Computed values

1. monoclinic hafnium oxide, interstitial Ag atom, charge 0, spin 1/2, about C1 symmetry, nucleus: O with 4 Hf at 2.06 to 2.38 Å and 1 Ag at 2.32 Å, 2.32 Å from the atom with the most spin: HSE06 (remark: this charge is never the stable one) p-orbital spin population in the atom's PAW sphere 0.043 electrons
2. α-quartz SiO2 (P3221), Ge on Si's site next to Zr on Si's site, charge -1, spin 1/2, about C1 symmetry: PBEsol on HSE06 geometries (remark: a lower, rearranged state exists) total germanium spin population 0.49 electrons, total oxygen spin population 0.47 electrons, total silicon spin population 0.03 electrons, total zirconium spin population 0.01 electrons
3. cubic Y2O3 (Ia-3), Si on Y's site, on the Y site with 6 O neighbours at a mean 2.28 Å, net spin 1 μB at charge 0 and 0 μB at charge -1, in a metastable form at charge -1: r²SCAN (remark: one charge is never the lowest (negative U); one charge would lose its carrier to a band; the host itself traps this carrier about as well; this method missed its lab check) E(0/-) - E_VBM 4.84 eV, E_CBM - E(0/-) -0.17 eV
4. adsorbed Al(CH₃)₃Cl splitting into adsorbed Al(CH₃)₂Cl and CH₃ on the η2-CuAl(001) slab (Al/Cu-terminated, axes b < c < a): harmonic transition-state theory on rev-vdW-DF2 (remark: this method missed its lab check on barriers; further bonds break past the saddle) lg(k_fwd/s⁻¹) at 200 °C 10.7, lg(k_fwd/s⁻¹) at 300 °C 10.8, lg(k_fwd/s⁻¹) at 400 °C 11.0, log10 of the reverse rate coefficient in s⁻¹ per surface site at 300 °C, for unit coverages of the reacting species 4.6
5. otherwise uncovered (110) surface of GaAs, reaction CH3* + H* → CH4(g) (recombinative desorption) at two bonded surface atoms (Ga-CH3 and Bi-H), 1.35 nm² cell: transition-state theory on rev-vdW-DF2//r2SCAN+rVV10 (remark: r2SCAN+rVV10 missed its lab check on barriers) base-10 logarithm of the barrier-crossing rate constant in s⁻¹ at 400 °C 6.8, base-10 logarithm of the barrier-crossing rate constant in s⁻¹ at 550 °C 7.9, base-10 logarithm of the barrier-crossing rate constant in s⁻¹ at 700 °C 8.6
6. a-GaZnO (Ga:Zn = 2:1), Ga atom (bonded to 4 O at 1.81 to 1.92 Å), defect-free, quenched sample 7: r²SCAN (remark: such values missed their lab check; a learned potential made the glass) quadrupole interaction constant C_Q of the ⁷¹Ga nucleus -23.2 MHz, EFG asymmetry parameter η 0.28
7. zinc blende SiGe, B atom occupying a Si lattice site adjacent to a Si vacancy, an ordered alloy, net spin 1 μB at charge -2 and 0 μB at charge -3: DD-r2SCAN (remark: the spin is unsure; the same atoms are lower as another defect; the pair isn't bound at some charges) E(2-/3-) - E_VBM 1.09 eV, E_CBM - E(2-/3-) 0.01 eV
8. a-GaZnO (Ga:Zn = 5:1), Ga atom (bonded to 4 O; 2.98 Å from the defect) at interstitial H (charge -1; as H on metal; nearest metals Ga at 1.5 Å, Zn at 2.2 Å, Ga at 2.7 Å, Ga at 3.0 Å and Ga at 3.3 Å): HSE06 on r2SCAN geometries (remark: such values missed their lab check; a learned potential made the glass; usually not the lowest form at this charge; includes a lasting rearrangement of the glass) quadrupole interaction constant C_Q of the ⁷¹Ga nucleus -18.1 MHz
9. 2H-MoTe2 (P63/mmc) with Os on 4.17% of the Mo sites (5.4×10²⁰ cm⁻³), bulk layered crystal, periodic array of neutral dopants, at the undoped r2SCAN+rVV10 lattice, site symmetry mm2, no spin-orbit coupling: LAK on r2SCAN+rVV10 geometries (remark: not checked against measurements; other states lie between the host-like edges) computed dopant-induced band-gap change ΔEg between host-derived band edges 0.057 eV
10. (111)-oriented TiN with one NH on every N site of the next growth layer, surface N atom (bonded to 3 Ti, and to Al of the adsorbate; level with the adsorbate-free surface's top heavy atom) beside intact adsorbed AlMe2Cl, coverage 1.08 per nm²: r2SCAN ΔSCF on r2SCAN+rVV10 geometries (remark: its lab check passed, but had no case like this; an idealized termination; a bond of the surface opens) N 1s binding energy (referenced to the Fermi level, calibrated to one measured line) 395.89 eV, N 1s CLS relative to the substrate component -1.33 eV, ΔBE_initial(N 1s) vs. substrate peak -1.42 eV, ΔBE_final(N 1s) vs. substrate peak 0.09 eV
11. amorphous InGaZnO4 with 6.9 OH per nm², C atom (in C7H11NZr; bonded to H, 2 C and Zr; one of 5 alike) of the adsorbed product of the step O-H* + O-Zr(C5H5)(NMe2)2* → (O)2Zr(C5H5)(NMe2)* + HNMe2 (earlier: ZrCp(NMe2)3 binds at O-H and loses NMe2 as HNMe2), coverage 0.86 per nm²: r2SCAN ΔSCF on r2SCAN+rVV10 geometries (remark: not checked against measurements; one small patch, and a learned potential made the glass; the surface is metastable, as it has a lower form; the product may have lower forms) C 1s core-level shift (CLS) vs. C bonded to H, 2 C and Zr in gas-phase ZrCp(NMe2)3 0.10 eV, initial-state part of the C 1s shift (relative to C bonded to H, 2 C and Zr in gaseous ZrCp(NMe2)3) 0.82 eV, final-state (screening) part of the C 1s shift (relative to C bonded to H, 2 C and Zr in gaseous ZrCp(NMe2)3) -0.72 eV
12. a-InGaZnO (In:Ga:Zn = 1:4:1), Ga atom (bonded to 4 O; 2.81 Å from the defect) at interstitial H (charge -1; as a hydroxyl; nearest metals Zn at 2.3 Å, Ga at 2.3 Å, In at 2.5 Å, Ga at 2.8 Å and Ga at 3.0 Å): HSE06 on r2SCAN geometries (remark: such values missed their lab check; a learned potential made the glass; metals trap two of the electrons, and in HSE06 such forms are almost never as stable as charge +1) quadrupole interaction constant C_Q of the ⁷¹Ga nucleus -13.2 MHz
13. CH₃F on the Hf/N-terminated (100) surface of HfN: detailed balance with unit sticking on optB88-vdW//rev-vdW-DF2 (remark: the same calculation in rev-vdW-DF2 missed its lab check on binding energies) base-10 logarithm of the desorption rate constant in s⁻¹ at 200 °C 9.8, base-10 logarithm of the desorption rate constant in s⁻¹ at 300 °C 10.6, base-10 logarithm of the desorption rate constant in s⁻¹ at 400 °C 11.2
14. diamond-cubic Ge (Fd-3m), N on Ge's site next to Sn on Ge's site, net spin 1 μB at charge 0 and 0 μB at charge -1: r²SCAN (remark: this method missed its lab check) E(0/-) - E_VBM 0.33 eV, E_CBM - E(0/-) 0.11 eV
15. diamond (carbon), substitutional Mg dopant adjacent to a substitutional Sn dopant, charge +2, spin 1, about C3v symmetry, nucleus: C with 4 C at 1.52 to 1.55 Å, 2.37 Å from the atom with the most spin, mean of 6 alike: HSE06 (remark: probably depends on the cell's size) A_iso(¹³C) 4.50 MHz, dipolar ¹³C hyperfine coupling constant T (A∥ = a_iso + 2T) 1.71 MHz, Voronoi spin population of the atom 0.023 electrons, local s-channel spin population (PAW-sphere projection) 0.002 electrons, p-orbital spin population in the atom's PAW sphere 0.017 electrons
16. wurtzite ZnO (P63mc), Ir on Zn's site, net spin 0 μB at charge +3 and 1 μB at charge +2: DD-r2SCAN (remark: such barriers missed their lab check, and real ones can be far lower) Marcus activation energy for electron capture by the defect in charge state +3 0.28 eV, hole capture barrier Eb (classical, CCD, initial charge state q = +2) 0.00 eV, Marcus barrier for hole capture in charge state +2 0.01 eV